First-principles data

surface step PtF6* + Si* → PtF5* + SiF* on the (111) face of platinum by optB88-vdW//rev-vdW-DF2 (remark: this method puts whole depositions too far uphill) → ΔE_rxn (species adsorbed separately) -2.70 eV
amorphous InGaZnO4 of low density (5.24 g/cm³), O atom (neighbours Ga at 1.91 Å (which has 4 O), Zn at 2.08 Å (5 O), In at 2.16 Å (6 O), In at 2.16 Å (5 O)), defect-free, quenched sample 6, 1 eV broadening, energy scale calibrated to ZnO's measured peak by LAK with a full core hole on r²SCAN geometries (remark: not checked against measurements; a learned potential made the glass) → X-ray absorption cross-section σ at O K-edge peak 1 of 4 0.81 Mb, σ_abs at O K-edge peak 2 of 4 0.83 Mb, O K-edge XANES intensity at the top of peak 3 of 4 (as a cross section) 0.79 Mb, σ_peak (O K-edge, peak 4 of 4) 0.36 Mb
a Ga vacancy near the interface of pseudomorphic Al0.25Ga0.75N on GaN(0001), 3.5 Å into the Al0.25Ga0.75N from interface 2, the N face, (000-1), of GaN against Al0.25Ga0.75N, at a site bonded to 4 N by HISS (remark: one site in one model; the defect moves or rebonds away from this site; includes a wider rearrangement of the stack; the same calculation in HSE06 missed its lab check) → E_t − E_v (+4/+3), GaN 0.43 eV, E_t − E_v (+3/0), GaN 0.94 eV
hydroxylated (-111) surface of monoclinic HfO2 with 2.3 terminal and 2.3 bridging OH groups per nm², surface Hf atom (bonded to 6 O, and to N of the adsorbate; 1.8 Å below the adsorbate-free surface's top heavy atom) beside intact adsorbed HNEtMe, adsorbed at a surface density of 0.76 × 10¹⁴ per cm² by PBEsol ΔSCF on r²SCAN+rVV10 geometries (remark: its lab check passed, but had no case like this; its calibration, in a metal, may not carry over; less sure for a transition metal in a compound) → Hf 4f7/2 core ionization energy (relative to the vacuum level of the surface with no adsorbate, calibrated using one experimental peak) 21.10 eV
interstitial O near the SiO2/Si0.75Ge0.25(001) interface, with the Si0.75Ge0.25 strained to Si, 1.8 Å into the Si0.75Ge0.25 from interface 1, bonded to 2 Si at charge 0, bonded to 2 Si at charge -2, Fermi level at the VBM of Si0.75Ge0.25, against O2 molecules by HISS (remark: one site in one model; the defect moves or rebonds away from this site; not checked against measurements) → E_form(q = 0) -4.07 eV
aqueous-phase Si–N bond cleavage of Si(SiH3)(NH2)2–NHSiH3 (Si-rich nitride cluster) by HF, with 3 extra explicit water molecules and 1 M etchant, via an associative route by r²SCAN-D4/SMD//B3LYP-D4 (remark: this method missed its lab check) → free energy of the Si–F bond-forming transition state TS1 relative to the isolated reactants at 25 °C 5.3 kJ mol⁻¹
second intermediate of the Si(NH2)3–NH2 cluster (modelling silicon nitride) during aqueous cleavage of its Si–N bond by F⁻, 2 further explicit waters, etchant at 1 mol/L, associative path; at this point: adduct by B3LYP-D4/C-PCM → Si–N_LG distance (LG: leaving group) 1.993 Å, silicon–fluorine distance in the new bond 1.735 Å, entering group–reaction centre–leaving group bond angle 179 deg
tungsten nitride (W2N) (I41/amd), suspended 0.59 nm diameter [001]-oriented nanowire, W12N6 per period, 18 atoms in total by DFT (r2SCAN) (remark: this method missed its lab check on elements' work functions; magnetic here, unlike the bulk, perhaps spuriously; counted from a Fermi level inside its gap) → WF 3.69 eV
CoH(PF3)4 adsorbed on Si-terminated CoSi2(111) precovered with 2.7 N(CH3)2 per nm², 1.49 nm² cell by rev-vdW-DF2 → net charge of the adsorbed species by Bader analysis -0.20 e, ΔΦ (after minus before adsorption) 0.36 eV, ω_max of the adsorbate (harmonic) 1802 cm-1
hydroxylated wurtzite ZnO(0001) surface with 5.6 OH per nm² in bridge sites, surface O atom (bonded to 2 H and Zn; donating 2 H bonds to O; 0.6 Å above the adsorbate-free surface's top heavy atom) beside reacted HCOOH (split into OH (on Zn) and CHO (on O and Zn)), adsorbed at a surface density of 0.92 × 10¹⁴ per cm² by r²SCAN ΔSCF on r²SCAN+rVV10 geometries (remark: the slab has an unscreened polarization field; other products may be lower) → O 1s final-state shift vs. the substrate line 1.84 eV
Al-Re compound Al6Re (Cmcm), N–vacancy defect pair (N_i–V_Al), vacancy on the 8g Al site, in a hole beside the vacant site by RPBE (remark: not checked against measurements) → defect formation energy relative to the lowest-energy N site at the Al-rich limit where a native defect becomes spontaneous 2.24 eV, defect formation energy relative to the lowest-energy N site at the Re-rich limit where a native defect becomes spontaneous 1.66 eV, formation energy relative to the most stable N site, at the midpoint of the chemical potential range 1.87 eV
(001)-oriented polar orthorhombic Hf0.5Zr0.5O2 (space group Pca2_1) between short-circuited (110)-oriented molybdenum electrodes, 8 cation planes thick, ordered alloy, bcc Mo strained to fit the film, abrupt single-domain model, polarization counted from cubic fluorite, with Ru in place of the metal of the electrode's first plane at its top interface, polarized toward the top interface, at the interface that the polarization points away from by r²SCAN+rVV10 (remark: not checked against measurements; an electrode reconstructed) → areal density of O(film)–Mo(electrode) contacts 18.9 per nm², shortest distance from a film oxygen atom to an electrode molybdenum atom 2.06 Å, mean interfacial bond length between film O and electrode Mo 2.18 Å, areal density of Zr(film)–Mo(electrode) contacts 12.6 per nm², shortest distance from a film zirconium atom to an electrode molybdenum atom 2.96 Å, mean interfacial bond length between film Zr and electrode Mo 3.38 Å
gas-phase dissociative ionization e⁻ + Fe(allyl)2 → Fe(allyl)⁺ + allyl + 2 e⁻ by CCSD(T)//ωB97X-D3(BJ) (remark: not checked against measurements; some of this molecule's thresholds have a large triples correction; a ground state's spin is unsure) → thermochemical threshold E_th(0 K) 10.08 eV
bare silicon (001) surface with a 2×1 reconstruction, gain peak (mostly the Si-H stretch of SiH bonded to three Si) in the infrared difference spectrum (after less before, reacting groups only, field normal to the surface, 20 cm-1 line width) of the step SiH2Cl2(g) → SiHCl2* + H* (at the two atoms of one dimer (bare Si and bare Si)), cell area 2.4 nm² by r²SCAN+rVV10 (remark: not checked against measurements; the product may have lower forms) → per-cell gain in infrared absorption intensity, given as that of one equally tall line 8.5 km/mol
ZB GaAs, O–Si defect pair (O_As–Si_Ga), defect charge +2, Cs point symmetry by HSE06 at r²SCAN's lattice → bond length r(O–Si) at the defect centre (64-site cell, one-point Brillouin-zone sampling) 1.628 Å
rutile GeO2, clean (110) surface, ordered monolayer of the amine C4H11N (R-NH2 → RNH2*, R = butyl), surface density 2.8 molecules per nm², 1 in each cell by optB88-vdW on rev-vdW-DF2 geometries (remark: this kind of calculation missed its lab check; sensitive to the slab's thickness; such changes were mostly too negative) → vacuum level shift ΔE_vac on coating, excluding band bending -2.81 eV
zircon-type HfSiO4, Si–vacancy defect pair (Si_Hf–V_Hf), charge -4, C2 symmetry, local vibrational mode: the highest of 3 found about its light atoms, in a phonon gap by PBEsol at r²SCAN's lattice (remark: its lab check passed, but had no case like this) → vibrational frequency in the harmonic approximation 768 cm-1
α-quartz SiO2 (P3221), Ge on Si's site next to interstitial O, in its lowest form at each charge by hybrid DFT (HSE06) (remark: the supercell may bias an open shell's anisotropy; not checked against measurements) → defect level E(-1/-2) − E_v, hydrostatic strain with ΔV/V₀ = -1.5% 4.344 eV, defect level E(-1/-2) − E_v, hydrostatic strain with ΔV/V₀ = +1.5% 4.203 eV, ε(-1/-2) − E_VBM at -2% biaxial (001) strain 4.580 eV, ε(-1/-2) − E_VBM for the lowest-energy orientation under [100] uniaxial stress at -1% strain 4.349 eV, ε(-1/-2) − E_VBM for the lowest-energy orientation under [100] uniaxial stress at +1% strain 4.191 eV
monoclinic ZrO2 (P21/c), Hf–Ta defect pair (Hf_Zr–Ta_Zr), charge 0, spin 1/2, about C1 symmetry, nucleus: Zr with 7 O at 2.05 to 2.29 Å, 3.44 Å from the atom with the most spin by PBEsol on HSE06 geometries → site spin magnetisation (Voronoi-cell integration) 0.020 electrons
PH3 adsorbed on the clean Re(0001) surface, coverage 0.95 per nm², reacted: split into PH (on Re) and 2 × H (on Re), 2 P-H bonds opened by vdW-DF2 (remark: the same calculation in r2SCAN+rVV10 missed its lab check; other products may be lower) → reactive adsorption energy E_ads vs. gas-phase adsorbate (more negative = stronger binding) -2.08 eV
Si (Fd-3m) with S on 0.781% of the Si sites (3.9×10²⁰ cm⁻³), periodic array of neutral dopants, at the undoped r2SCAN lattice, no spin-orbit coupling by HSE06 on r²SCAN geometries (remark: not checked against measurements) → calculated E_g (undoped host) 1.143 eV
reaction Rh(C2H4)2(acac)* → Rh(CH3C(O)CHC(CH2)O)(C2H4)2* + H* on Rh(111) precovered with 7.6 CO per nm², 1.57 nm² cell, acac: acetylacetonate by harmonic transition-state theory on rev-vdW-DF2 (remark: this method missed its lab check on clean surfaces' barriers; any barrier to entering the layer is left out; may be too fast, as any rise to the separated fragments isn't counted) → log10 of the reactive uptake coefficient at 300 °C, excluding site blocking by the layer 0.0
the reaction CO2* → CO* + O* on Ir(211) precovered with 7.3 CO per nm², 1.09 nm² cell by harmonic transition-state theory on rev-vdW-DF2 (remark: this method missed its lab check on clean surfaces' barriers; the layer rearranges into a higher form than its reference, and a lower one may exist; the layer has a lower arrangement that the search missed; the barrier may be too high, as the path starts above the reactants' lowest state; counts from the reactant's rearranged layer) → common logarithm of the rate constant of the back reaction in s⁻¹ per site, at 300 °C and unit coverages -1.3
gaseous Zr(N(CH3)2)3(SiH3) by ωB97X-D3(BJ) → μ_tot 4.05 D